SrPdNiGa5 (010) (Imm2, #44), 17.8 Å thick film
functional: LDA
WF: 3.92 eV

IrCo4Ag3 (11-20) (P3m1, #156), 6.7 Å thick film
functional: BLYP
WF: 3.86 eV